Bi3SbTe6 in R-3m, at 4 GPa by MVS -> calculated smallest direct gap 0.485 eV
CdPbCl6 in R-3 by PBEsol -> mean electron mass 0.45 m_e